First-principles data

Within r²SCAN, ZrTi2AgC (P4/mmm) is found to have a heat of formation of -0.4 eV per atom.